Calculated properties

crystal	symmetry	case	theory	remark	top zone-centre optical mode [cm⁻¹]	expt.
Au3Na2KP2	R-3m, rhombohedral	+4.5% shear, axes [1-100] and [0001]	HSE	without LO-TO splitting	360	-
zinc-blende CdSe	F-43m	-	GGA-PBEsol	without LO-TO splitting	168	zone-centre TO phonon = 169 cm⁻¹ (zincblende, 300 K)
ordered Mg0.5Zn0.5SnAs2	I-4, tetragonal	-	GGA-PBEsol	without LO-TO splitting	302	-
ordered Cd0.2Hg0.8Se0.6Te0.4	Imm2, orthorhombic	under biaxial strain of +1.6% in the (001) plane, other dimensions fixed	r²SCAN	without LO-TO splitting	157	-
Al4GaInP6	P3m1, trigonal	-	GGA-PBEsol	without LO-TO splitting	460	-
AlCrCl6	R-3, rhombohedral	-	HSE	without LO-TO splitting	340	-
Al3NP2	P63mc, hexagonal	under 7.5 GPa	r²SCAN	without LO-TO splitting	794	-
CdZn4SeTe4	R3m	-	HISS	without LO-TO splitting	227	-
Al2InBP4	R3m, rhombohedral	-	r²SCAN	without LO-TO splitting	726	-
GaBAs2	P-4m2, tetragonal	under 9 GPa	r²SCAN	without LO-TO splitting	660	-
CsLi2Au3Br6	C2/m	-	GGA-PBEsol	without LO-TO splitting	282	-
Ti2GeO	R-3m, rhombohedral	-	HSE	without LO-TO splitting	501	-